Within HSE06, a neutral Ni vacancy defect (site 2 of 2) in Ni-Ag-Al compound Ni3AgAl4 in P4/mmm (32-atom cell, from the pure elements) (remark: doubtful: it includes the strain energy of another functional's geometry) is found to have a formation energy E_f of 1.27 eV.

A neutral W vacancy defect in Ta2NbWS8 (tantalum niobium tungsten sulfide) in P3m1 (48-atom cell, from the pure elements) was studied in r²SCAN+SOC (remark: doubtful: it includes the strain energy of another functional's geometry), where its formation energy E_f equals 5.96 eV.

Within mBEEF, a neutral Ru antisite on the Al site (11-fold site) in Ti-Ru-Al compound TiRuAl5 in P4/mmm (28-atom cell, from the pure elements) (remark: doubtful: it includes the strain energy of another functional's geometry) is found to have a formation energy E_f of 0.62 eV.

A neutral Pt vacancy defect in Pt6ZnSb (platinum zinc antimonide) in Fm-3m (32-atom cell, from the pure elements) was studied in vdW-DF2 (remark: doubtful: it includes the strain energy of another functional's geometry), where its formation energy E_f equals -1.15 eV.

Within AM05, a neutral H interstitial defect in MgCd2HgS4 (magnesium cadmium mercury sulfide) in Pm (32-atom cell, from the pure elements) (remark: doubtful: it includes the strain energy of another functional's geometry) is found to have a formation energy E_f of 1.25 eV.

Within r²SCAN+rVV10, a neutral Sb antisite on the Ir site (next to 6 La and 3 Sb) in LaIrSb (lanthanum iridium antimonide) in P31m (27-atom cell, from the pure elements) (remark: doubtful: it includes the strain energy of another functional's geometry) is found to have a formation energy E_f of 1.21 eV.

Within MACE-MPA-0 (machine-learned potential), a neutral Pt antisite on the Pu site in Pu-Pt compound PuPt2 in Fd-3m (24-atom cell, Pt-rich) is found to have a formation energy E_f of -0.89 eV.

A neutral F vacancy defect (2-fold site) in PdHF6 in C2/m (32-atom cell, from the pure elements) was studied in rVV10, where its formation energy E_f equals 2.40 eV.

Within PBEsol, a neutral Hf antisite on the Ta site (site 3 of 3) in HfTa3Nb2N6 (hafnium tantalum niobium nitride) in P3m1 (48-atom cell, from the pure elements) is found to have a formation energy E_f of -1.02 eV.

A neutral Te vacancy defect in a sheet of Mo2NbSe4Te2 (27-atom cell, from the pure elements) was studied in r²SCAN, where its formation energy E_f equals 1.87 eV.

A neutral Ge antisite on the C site in SnSi4C2Ge3 in Cm (30-atom cell, from the pure elements) was studied in LDA (remark: doubtful: it includes the strain energy of another functional's geometry), where its formation energy E_f equals -1.15 eV.

A neutral Pb vacancy defect in KPbIrH6 (potassium lead iridium hydride) in P3m1 (72-atom cell, from the pure elements) was studied in PBEsol, where its formation energy E_f equals 1.88 eV.

Within PET-OMat-S (machine-learned potential), a neutral Fe antisite on the Ga site in Fe-Co-Ni-Ga compound FeCoNiGa in I-4m2 (32-atom cell, from the pure elements) is found to have a formation energy E_f of 0.85 eV.

Within r²SCAN+rVV10, a neutral Cu-on-Ru antisite (site 2 of 2) in Ru2IrCuAl4 in P4/mmm (32-atom cell, from the pure elements) is found to have a formation energy E_f of 1.50 eV.

Within PBEsol, a neutral La antisite on the Rh site in RhLaSiN in P4/nmm (32-atom cell, from the pure elements) is found to have a formation energy E_f of 5.40 eV.

A neutral Sc vacancy (next to 2 Ge, 10 Sc and 3 Te) in Sc10Ge3Te3 in P-62m (32-atom cell, from the pure elements) was studied in rev-vdW-DF2 (remark: doubtful: it includes the strain energy of another functional's geometry), where its formation energy E_f equals 1.54 eV.

A neutral O vacancy defect (next to 3 Mg and 3 Ni) in Mg2NiO3 (magnesium nickel oxide) in P-3m1 (54-atom cell, from the pure elements) was studied in BEEF-vdW, where its formation energy E_f equals 4.32 eV.

A neutral Ge vacancy defect (site 2 of 2) in Ge3Si13 in C2 (48-atom cell, Ge-rich) was studied in PBEsol, where its formation energy E_f equals 3.34 eV.

A neutral Ga antisite on the P site (site 3 of 6) in Ga2In2P3As in Pm (32-atom cell, from the pure elements) was studied in r²SCAN (remark: doubtful), where its formation energy E_f equals 2.24 eV.

A neutral Ti vacancy defect (site 1 of 2) in Ti3Al (trititanium aluminide) in I4/mmm (36-atom cell, Ti-rich) was studied in r²SCAN, where its formation energy E_f equals 2.59 eV.

A neutral Au-on-Pd antisite (next to 3 Au, 4 Pd and 5 Pt) in Pt3Pd4Au in C2/m (32-atom cell, from the pure elements) was studied in HSE06 (remark: doubtful: it includes the strain energy of another functional's geometry), where its formation energy E_f equals 0.05 eV.

Within HSE06, a neutral He interstitial in Y3NiZn2Al3 in P-62m (27-atom cell, from the pure elements) (remark: doubtful: it includes the strain energy of another functional's geometry) is found to have a formation energy E_f of 2.12 eV.

Within r²SCAN+SOC, a neutral Ga vacancy defect in V-Rh-Ga compound VRh2Ga in P4/mmm (32-atom cell, from the pure elements) is found to have a formation energy E_f of 1.93 eV.

Within r²SCAN+D3(BJ), a neutral F interstitial in SnHfGe2O7 in C2 (33-atom cell, from the pure elements) is found to have a formation energy E_f of -2.43 eV.